Simulation summary

SevenNet-0 (machine-learned potential) gives orthorhombic HfZr3InBi [Amm2] an enthalpy of mixing ΔH_mix from the Cmmm end members Hf4InBi and Zr4InBi of -2.004 meV/atom.